GeBi2Se2Te2 (I-4m2) was studied in DFT-r2SCAN, where its E_f equals -0.12 eV/atom.
Hf2Sn2PI (P4mm) was studied in DFT-r2SCAN, where its E_f equals -0.35 eV/atom.
tetragonal CoNb4P (P4/mcc, no. 124) was studied in DFT-PBE, where its E_f equals -0.46 eV/atom.
Within MACE-MPA-0 (machine-learned potential), tetragonal ordered Cd0.5Hg0.5Te (P-4m2, no. 115) is found to have an E_f of -0.34 eV/atom.
orthorhombic Ba2O6SnTi (Pmm2, no. 25) was studied in DFT-PBEsol, where its E_f equals -2.76 eV/atom.
monoclinic ordered W0.5Mo0.5O3 (P21, no. 4) was studied in DFT-r2SCAN, where its E_f equals -2.21 eV/atom.
trigonal GaN3ScY (P3m1, no. 156) was studied in DFT-PBE, where its E_f equals -1.13 eV/atom.
Within DFT-PBE, trigonal Cu2OSe (P3m1, no. 156) is found to have an E_f of -0.12 eV/atom.
Au2CuSn3 (P63/mcm) was studied in DFT-r2SCAN (remark: doubtful: it includes the strain energy of another functional's geometry), where its E_f equals -0.07 eV/atom.
GaTe (F-43m) was studied in DFT (LDA), where its E_f equals 0.04 eV/atom. As measured, GaTe (C2/m) has a formation enthalpy of -78.8 kJ/mol (298 K, calorimetry).
Within rev-vdW-DF2, orthorhombic Fe3Ni5Pt8 (Amm2, no. 38) (remark: doubtful: it includes the strain energy of another functional's geometry) is found to have an E_f of -0.13 eV/atom.
Within SCAN, tetragonal Ag2CeP2 (P4/nmm, no. 129) (remark: doubtful: it includes the strain energy of another functional's geometry) is found to have an E_f of -0.41 eV/atom.